Computed values

Crystal; Space group; Functional; Remark; E_form [eV/atom]
ordered AlP0.4As0.2Sb0.4; Cc, no. 9; PET-OMAD-S (machine-learned potential); -; -0.33
TiTa2Ge3C6; P3m1, no. 156; DFT-LDA; doubtful: it includes the strain energy of another functional's geometry; 0.30
Bi2SrS4; Cmcm, no. 63; DFT-LDA; doubtful: it includes the strain energy of another functional's geometry; -0.98
Hg2SnZn3S6; P1, no. 1; AM05; doubtful: it includes the strain energy of another functional's geometry; -0.40